Calculated properties

At the r2SCAN meta-GGA level, a neutral Al-site vacancy in cubic dipotassium sodium hexafluoroaluminate (Fm3̄m, cubic) (simulation box of 40 atoms) shows a net spin moment of the cell of 3 μB and a largest spin moment on one atom of 0.457 μB.